First-principles data

[r²SCAN + SOC] cubic TiFe2Si (Fm-3m), p-type carriers (remark: The undoped crystal's own electrons and holes change the coefficient by 10 μV/K or more up to 10¹⁸ per cm³ at 600 K and up to 10¹⁹ at 900 K, and the second set's often at heavier doping and lower temperature too. Those values hang on the gap, and on giving electrons and holes the same relaxation time): Seebeck coefficient at 900 K (doping 1e+18 per cm³) = 252 μV/K, Seebeck coefficient at 900 K (doping 1e+19 per cm³) = 398 μV/K, Seebeck coefficient at 900 K (doping 1e+20 per cm³) = 323 μV/K, Seebeck coefficient at 900 K (doping 1e+21 per cm³) = 177 μV/K
[DFT (r2SCAN)] rhombohedral TaZrC2 (R-3m): resistivity at 300 K (a) = 18 μΩ cm, resistivity at 300 K (c) = 16 μΩ cm